Calculated properties

Compound	Symmetry	Case	Functional	Remark	Result
hexagonal niobium boride (NbB$_2$)	P6/mmm	iron-for-niobium substitution (FeNb)	RPBE on r²SCAN geometries	not checked against measurements	solution energy (against bulk Fe and bulk Nb) 2.02 eV
chlorine incorporated in place of oxygen in an amorphous In-Zn-O network (In-to-Zn ratio of 1 to 3)	-	site: O, original neighbors: In 2.08 Å, In 2.11 Å, Zn 2.15 Å, In 2.35 Å	HISS	a learned potential made the glass; not checked against measurements; one site in one model; includes a lasting rearrangement of the glass	Fermi level, counted upwards from the conduction band minimum, at which the ion takes two electrons and parts into a neutral O vacancy and a distant ion (charge +1) 0.04 eV
cubic Pt-Al compound PtAl	P2$_1$3	suspended (100)-oriented film, 1.22 nm in thickness,, thickness: 10 atomic layers, both terminations: Al/Pt, cut 0.92 Å above the next Al/Pt layer, top-face adsorbate: O (ordered, 4.2 atoms/nm²), T: 300 K, current: in-plane <100> axis of higher conductance	PBEsol on rescaled r²SCAN geometries	not checked against measurements	ballistic conductance per width (Fermi level shifted by -0.2 eV) 4.98 G₀/nm; ballistic conductance per width (Fermi level shifted by -0.1 eV) 4.81 G₀/nm; ballistic conductance per width (Fermi level shifted by +0.1 eV) 3.30 G₀/nm; ballistic conductance per width (Fermi level shifted by +0.2 eV) 3.96 G₀/nm
*CH$_3$CH$_2$OH → *CH$_2$CH$_2$OH + *H on CH$_2$CHCH$_2$*-precovered Ir(111), 2.9 CH$_2$CHCH$_2$* nm⁻²	-	supercell area of 1.03 nm²	r²SCAN+rVV10//rev-vdW-DF2	not checked against measurements	reaction energy (each species adsorbed separately) -0.30 eV
the reaction H2* → 2 H* on Mo(321) precovered with 7.2 Cl per nm²	-	1.11 nm² cell	rev-vdW-DF2	-	H-H distance in the transition state (breaking bond) 1.15 Å; magnitude of the transition state's imaginary frequency (rigid slab) 922 cm-1; net Bader charge on the adsorbate in the transition state -0.35 e; zero-point correction to the forward barrier -0.10 eV
hydroxylated (-111) surface of monoclinic HfO$_2$ with 2.3 terminal and 2.3 bridging OH groups per nm²	-	surface Hf atom (bonded to 7 O, and to Br of the adsorbate; 2.2 Å below the adsorbate-free surface's top heavy atom; one of 2 alike) beside intact adsorbed SiBr4, coverage 0.76 × 10¹⁴ cm⁻²	r²SCAN on r²SCAN+rVV10 geometries	partly dissociated, with a bond stretched by over 18%; at best metastable, as a reacted form is lower	Bader charge of Hf (ground state) 2.65 e; Bader charge of Hf (with the core hole, counting its charge) 2.78 e; range of the initial-state Hf 4f7/2 shifts over the like atoms (highest less lowest) 0.18 eV
aqueous-phase Si–O bond cleavage of Si(NH$_2$)(OH)$_2$–OSiH$_3$ (silicon oxynitride cluster) by OH⁻ in the presence of N(CH$_3$)$_4$⁺	-	associative mechanism, 3 additional explicit waters, preformed etchant complex at 1 mol/L	LC-ωPBE-D3(BJ)/SMD//B3LYP-D4	this method missed its lab check	Gibbs energy of the fourth transition state relative to the separated reactants (Si-O breaks, 25 °C) 32.0 kJ/mol; Gibbs energy of the product complex relative to the separated reactants (25 °C) -10.9 kJ/mol
reaction Ru(cymene)(chd)* → Ru(chd)* + cymene* on Ru(10-15)	-	chd: 1,3-cyclohexadiene, cymene: p-cymene	harmonic transition-state theory on rev-vdW-DF2	this method missed its lab check on barriers; the barrier may be too low, as DFT didn't follow the whole path	log10 of the backward rate constant in s⁻¹ (300 °C, per site at unit coverages) 2.2
heavily doped InGaZnO$_4$ (R3m) in which 1.4×10²¹ rhenium atoms per cm³ replace 11.1% of the gallium atoms	-	non-SOC calculation, crystal with distinct Ga and Zn layers, ordered array of charge-neutral dopants, local symmetry C$_s$, undoped lattice constants from r2SCAN	LAK on r²SCAN geometries	not checked against measurements; another form is close in energy, and other methods may prefer it; one dopant per cell can't show mixed charge states	number of free carriers per dopant in the host's bands 0.00
ordered Hf$_{0.5}$Zr$_{0.5}$O$_2$	Pc	nitrogen-for-oxygen substitution paired with an aluminum-for-hafnium substitution (NO–AlHf), polar orthorhombic phase, Hf and Zr in alternate (001) planes, charge -1, spin 1/2, on the O site with 2 Hf and 1 Zr at a mean 2.11 Å, about C1 symmetry, nucleus: O with 2 Hf at 2.02 to 2.16 Å and 1 Zr at 2.16 Å, 2.69 Å from the atom with the most spin	r²SCAN on HSE06 geometries	this charge is never the stable one	quadrupole coupling eQVzz/h of ¹⁷O 1.41 MHz; net spin on the atom (in its Voronoi cell) 0.047 electrons
clean cobalt (0001) surface	-	ordered monolayer of the carboxylic acid C8H8O2 (R-COOH → RCOO* + ½ H2, R = benzyl)	optB88-vdW on rev-vdW-DF2 geometries	not checked against measurements; a small difference, which magnifies errors	reaction energy per added molecule (on going from 3.17 to 3.81 per nm², negative if favourable) -2.2 eV; reaction energy per added molecule (on going from 3.81 to 4.76 per nm², negative if favourable) -1.3 eV
amorphous gallium-zinc oxide (5:1 Ga:Zn)	-	O atom (bonded to 2 Ga and 1 Zn; 3.68 Å from the defect) at an O vacancy holding one H (charge -1; as H on metal; the missing O was bonded to 2 Ga and 2 Zn; nearest metals Zn at 1.6 Å, Ga at 1.8 Å, Ga at 2.1 Å, Zn at 2.2 Å and Ga at 3.2 Å)	DFT-r2SCAN	such values missed their lab check; a learned potential made the glass; metals trap two of the electrons	quadrupole coupling C_Q of ¹⁷O 5.37 MHz; field-gradient asymmetry η 0.16